Computed values

When the initial uptake of tricarbonyl(trimethylenemethane)ruthenium after the inhibitor butanal (100 Pa; a full layer wherever it stays) on bare TiN(100) vs. amorphous SiO2 (4.1 OH nm⁻²) (p_precursor = 10 Pa) is calculated with transition-state theory on rev-vdW-DF2//r²SCAN+rVV10 (no better than guessing on published processes) (remark: this method missed its lab check on sticking probabilities; first steps on ideal surfaces, not a film's selectivity; one patch of a glass that a learned potential made; the reference surface relaxed to a lower form; the slab has a lower form; this approach missed its lab check on selectivity; uptake on TiN(100) is rough), the log10(rate on TiN(100) / rate on SiO2) at 150 °C is -24.9.